Computed values

Crystal  Symmetry  System  Theory  Remark  Result  observed
orthorhombic Ir2NiRuSi8  Pmmm, #47  -  PET-OMat-S (machine-learned potential)  -  bulk modulus B 170 GPa  -
hexagonal MoSeTe  P6_3mc, #186  free-standing 2D crystal, 2L  MACE-MPA-0+D3(BJ) (machine-learned potential)  -  cleaving energy 0.6 J/m²  -
TiHfCN  P4/mmm  (110) surface, 9.0 Å film  DFT (PBE)  -  D(E) averaged from about 0.2 eV below to about 0.2 eV above E_F 0.257 states/eV per atom  -
Cu3Au-type HfRh3(111)  -  thickness t = 4.5 Å  DFT (PBE)  -  surface energy γ 2.1 J/m²  -
tetradymite-type Bi2Se2Te  -  free-standing 2D crystal, 3L  PBE0@PBE  -  electron affinity χ 4.4 eV  -
tetragonal AlHf2  I4/mcm, #140  -  DFT (PBEsol)  -  theoretical band gap E_g 0.0 eV  -
t-hafnium oxide(100)  -  thickness t = 3.6 Å  DFT-LDA  -  ionisation energy 6.5 eV  -
GaS  R-3m  sheet, 3 layers  PBE+D3(BJ)  -  average nearest-neighbor distance 2.344 Å; distance between the outermost atomic planes 19.99 Å; mean interlayer distance 7.684 Å  -
monoclinic Al2AsGaP2  Cm, #8  -  MACE-MPA-0 (machine-learned potential)  -  formation enthalpy -0.5 eV atom⁻¹  -
ZrCuSi2  P4/nmm  (100) surface, 5.5 Å film  RPBE  doubtful: it includes the strain energy of another functional's geometry  surface energy γ 1.7 J/m²  -
tetragonal Ge2IrNi3Si2  I4mm, #107  -  DFT (PBE)  -  formation enthalpy -0.3 eV atom⁻¹  -
CuBi2  I4/mcm  (101) surface, 6.6 Å film  SevenNet-l3i5 (machine-learned potential)  -  surface energy γ 0.3 J/m²  -
rock-salt scandium nitride(001)  -  thickness t = 4.5 Å  DFT (PBEsol)  -  surface energy γ 1.3 J/m²  -
orthorhombic AlAs3GaIn(100)  Imm2, #44  thickness t = 8.2 Å  HSE06@PBE  -  ionisation energy 5.4 eV  -
chalcopyrite copper gallium diselenide  -  -  DFT (PBE)  -  unit-cell parameter a 5.682 Å; lattice parameter c 11.25 Å  a = 5.596, c = 11.004 Å (chalcopyrite)
PbCl2  Fm-3m  (110) surface, 12.2 Å film  r2SCAN meta-GGA  -  electron affinity χ 3.1 eV  -
orthorhombic Ge2HfO8Si  Cmmm, #65  neutral missing germanium atom, supercell size: 24 atoms  DFT (PBE)  doubtful: the moment doesn't fit the electron count, so bands are partly filled on this k-mesh  net μ_spin per cell 2.631 μ_B; maximum site-projected spin moment 0.381 μ_B  -
orthorhombic Al2CuRu(110)  Cmme, #67  thickness t = 8.6 Å  MACE-MPA-0 (machine-learned potential)  -  surface energy γ 1.6 J/m²  -
trigonal GeSiTa(0001)  P3_212, #153  thickness t = 8.9 Å  r2SCAN meta-GGA  doubtful  D(E) averaged from about 0.2 eV below to about 0.2 eV above E_F 0.666 states/eV per atom  -
ScAl2B5N8  Cm  -  DFT-LDA  doubtful: it includes the strain energy of another functional's geometry  formation enthalpy -1.2 eV atom⁻¹  -
Hg2K  -  film with its surfaces parallel to the (110) planes, ca. 9 Å thick, outermost mercury exchanged for gold  DFT (PBEsol)  -  electron work function 3.2 eV  -
rhombohedral NiRu  R-3m, #166  -  PW91  doubtful: it includes the strain energy of another functional's geometry  formation enthalpy 0.2 eV atom⁻¹  -
rhombohedral Mg4O5Zn  R-3m, #166  magnesium-site silver (site 2 of 2), on 1 of 16 sublattice sites  DFT (PBE)  -  net μ_spin per cell 1 μ_B; maximum site-projected spin moment 0.392 μ_B  -
tetragonal CaF6Rb2Zn  P4/mmm, #123  neutral missing fluorine atom (next to 1 Zn), supercell size: 30 atoms  DFT (PBEsol)  -  net μ_spin per cell 1 μ_B; maximum site-projected spin moment 0.274 μ_B  -
rhombohedral GaInSe2  R3m, #160  free-standing 2D crystal, 3L  DFT (PBE)  doubtful  ionisation energy 5.7 eV  -
BiSbSe2Te  -  neutral missing selenium atom (next to 1 Bi and 2 Sb) in a sheet, supercell size: 20 atoms  DFT (PBE)  doubtful  ionisation energy 4.9 eV  -
half-Heusler CuMgSn(110)  -  thickness t = 10.9 Å  DFT-LDA  -  electron work function 4.4 eV  -
rhombohedral CHf2N  R-3m, #166  neutral missing nitrogen atom, 28-atom supercell, elemental reference states  DFT (PBEsol)  -  defect formation energy 3.4 eV  -
Al4Ga2Se3Te3  -  gallium-site lead (next to 1 Al and 3 Se) in a sheet, doped with 25% lead  HSE06 hybrid DFT  doubtful  ionisation energy 4.9 eV  -
tetragonal Mo3W4  I4/mmm, #139  -  r2SCAN+SOC  doubtful  D(E) averaged from about 0.2 eV below to about 0.2 eV above E_F 0.424 states/eV per atom  -
SnSi3  P-3m1  neutral Sn vacancy, 32-atom cell  DFT (PBEsol)  -  theoretical E_LUMO − E_HOMO 0.000 eV  -
rhombohedral CdS2Zn(11-20)  R3m, #160  thickness t = 6.0 Å  HSE03  -  theoretical band gap E_g 2.8 eV  -